Computed values

When vanadium pentoxide (space group Pnma) is calculated with r²SCAN+rVV10, the hole effective mass along the a axis is 3.3 m_e, the hole effective mass along [010] is 4.3 m_e and the hole effective mass along c is 7.7 m_e.

When Mg2NF (space group R-3m) is calculated with r²SCAN, the hole effective mass in the ab plane is 1.2 m_e.

When C29H29NO8S2 (space group P1) is calculated with r²SCAN+rVV10, the effective mass of holes at 15° to the b-axis is 14 m_e and the hole effective mass along a direction 19° from [1−11] is 28 m_e.

When LiInWF6 (space group C2/c) is calculated with r²SCAN+U, the hole effective mass along a direction 12° from [10−1] is 3.3 m_e, the hole effective mass along a direction 29° from [101] is 19 m_e and the hole effective mass along [010] is 19 m_e.